Crystal; Method; Remark; Density of the dielectric [g/cm3]; Electronic contribution to the insulator's dielectric constant
Ga2AsP covered by Hf0.7Ga0.3O1.85; r²SCAN; "a learned potential made the glass; this method failed its lab check"; 7.637; 3.803